Simulation summary

With r2SCAN ΔSCF on r2SCAN+rVV10 geometries, we obtain for a Cl atom (in Cl3HMoO; bonded to Mo, and to Hf of the surface; one of 2 alike) of the adsorbed product of the step O-MoCl4* + H2O → O-MoCl3(OH)* + HCl (earlier: MoCl5 binds at O-H and loses Cl as HCl) on hydroxylated monoclinic HfO2(-111), with 2.3 terminal OH and 2.3 bridging OH per nm² (coverage 0.76 per nm²) (remark: not checked against measurements; the product may have lower forms) a Cl 2p3/2 core-level shift (CLS) from the line of Cl bound to H in gas-phase HCl of -3.34 eV, an initial-state contribution to the chlorine 2p3/2 chemical shift from chlorine bonded to hydrogen in HCl vapour of -0.47 eV and a core-hole screening part of the Cl 2p3/2 CLS relative to Cl bonded to H in an isolated HCl molecule of -2.87 eV.

Calculations on the reaction Ti-O + H2 → Ti-H + H-O of one molecule with one Ti-O bond in amorphous-phase SrTiO$_{3}$ (one site chosen for a low-lying TS, bond length 1.98 Å, attacked Ti neighbors: 5 O, leaving O neighbors: 3 Ti + 1 Sr, angles to the bond: 96°, 107°, 156°) with transition-state theory on r2SCAN+rVV10 (remark: not checked against measurements; a learned potential made the glass; other bonds change too; may be several orders of magnitude too high; the search is unsure in glasses with a metal; reducing the cations instead may be far more favourable; the attacked bond doesn't fully break; no tunnelling or back reaction) yield a log10 of the number of reactions per bond per second at 25 °C when equilibrated with the gas at 1 bar of -6.6.

With r2SCAN ΔSCF on r2SCAN+rVV10 geometries, we obtain for an O atom (in COS; bonded to C, and to Si of the surface) of reacted COS (inserted into a surface Si-Si bond) on Si(100)-(2×1), with one OH and one H on each dimer, and every OH on the same side of the row (coverage 0.85 per nm²) (remark: its lab check passed, but had no case like this; the surface is metastable, as it has a lower form; other products may be lower) a BE(O 1s) relative to E$_{vac}$ of the surface prior to adsorption (single-line experimental calibration) of 536.74 eV.

Calculations on a Zn atom (neighbours O at 1.90, 1.95 and 1.96 Å; H at 1.71 Å; nearest metal Ga at 2.85 Å; 1.71 Å from the defect) at interstitial H (charge -1; as H on metal; nearest metals Zn at 1.7 Å, Ga at 1.7 Å, Zn at 2.6 Å, Ga at 3.2 Å and In at 3.3 Å) in amorphous InGaZnO_x (In/Ga/Zn molar ratio 1/1/2) with LAK on r2SCAN geometries (remark: such values missed their lab check; a learned potential made the glass; usually not the lowest form at this charge; includes a lasting rearrangement of the glass) yield a zinc-67 quadrupolar coupling C_Q of -12.9 MHz and an asymmetry η$_{Q}$ of the quadrupole coupling tensor of 0.28.

Calculations on Ta diffusion in bulk fcc Ir with RPBE (remark: the same calculation in r2SCAN missed its lab check) yield a total activation energy for diffusion of 4.11 eV.

With RPBE, we obtain for Cu on Ta's site in rock-salt TaC (space group Fm-3m) (remark: not checked against measurements) a lowest principal value of the force dipole tensor (positive when it dilates the crystal) of -0.8 eV, an intermediate eigenvalue of the elastic dipole tensor (positive for lattice expansion) of -0.8 eV and a largest principal value of the elastic dipole tensor (positive for lattice expansion) of 0.1 eV.

With optB86b-vdW, we obtain for AcBbA BcCaB-stacked bilayer In$_{2}$S$_{3}$ (α-In$_{2}$Se$_{3}$ structure) with the tetrahedral sides facing each other (4 GPa out-of-plane compression, bottom-to-top site notation, anions capitalized) (remark: not checked against measurements; a layer's own planes slip at some shifts, so it may keep its form only by symmetry) a VBM energy with the top-side vacuum level set to zero of -7.190 eV and a conduction band edge E$_{c}$ relative to the vacuum level on the upper side of -6.228 eV.

Calculations on C on O's site near the interface of amorphous SiO2 on amorphous InGaZnO4 (model 2) (3.4 Å into the amorphous InGaZnO4 from interface 2) with HISS (remark: one site in one model; the glass itself may hold the carrier; includes a wider rearrangement of the stack; an unsure charge correction; its depth differs with its charge; the same calculation in HSE06 missed its lab check) yield a thermodynamic transition level ε(+6/+4) relative to the valence band maximum of amorphous InGaZnO$_{4}$ of 2.62 eV.

With LAK on r2SCAN geometries, we obtain for an O atom (bonded to 2 In and 1 Ga at 1.86 to 2.19 Å) in amorphous indium gallium oxide with an atomic In:Ga ratio of 3:1 (quenched structure 5, no defects) (remark: such values missed their lab check; a learned potential made the glass) a NQCC C_Q for ¹⁷O of 3.72 MHz.

Calculations on a surface Ga atom (bonded to 3 N, and to Cl of the adsorbate; level with the adsorbate-free surface's top heavy atom; one of 2 alike) beside intact adsorbed AlCl3 on bare GaN(10-10) (coverage 1.01 per nm²) with r2SCAN+rVV10 (remark: at best metastable, as a reacted form is lower) yield a minimum bond distance r$_{min}$(Ga–N) of 1.84 Å, a d$_{max}$(Ga–N) of 1.96 Å and a substrate–adsorbate bond distance d(Ga–Cl) of 2.37 Å.

Calculations on the first transition state in the aqueous cleavage of the Si-O bond of Si(OSiH3)(OH)2-OH (a cluster model of SiO2) by HF with H3PO4 (3 further explicit waters, etchant at 1 mol/L, its parts already together, associative path; at this point: Si-F forms and H transfer) with ωB97M-V/SMD//B3LYP-D4 yield a Wiberg bond order (WBO) of the silicon–oxygen bond to the leaving group of 0.71, a q$_{IAO}$(central Si) of 1.91 e, a net atomic charge of the leaving O from IAO population analysis of -0.88 e and a Si-F Wiberg bond order (forming bond) of 0.22.

Calculations on a polar o-phase (Pca21) Hf$_{0.5}$Zr$_{0.5}$O$_{2}$ (001) layer between two grounded Si-terminated CoSi$_{2}$ (001) contacts (8 cation planes thick, ordered alloy, fluorite-type CoSi2 strained to fit the film, abrupt single-domain model, polarization counted from cubic fluorite, with 1 O removed for each outermost cation at its top interface, at the bottom electrode) with PBEsol with a finer k-mesh on r2SCAN+rVV10 geometries (remark: the same calculation in r2SCAN+rVV10 missed its lab check; the electrode is strained by up to 5.1%; electrons in the film probably pin an interface's barrier; includes any change in the interface's bonding) yield an electron barrier change ΔΦ$_{n}$ upon polarization switching (away from the electrode minus toward it) of -0.34 eV.